1. SmLiS2 in I4_1/amd, tetragonal, (100) surface: r²SCAN surface energy σ 0.50 J/m^2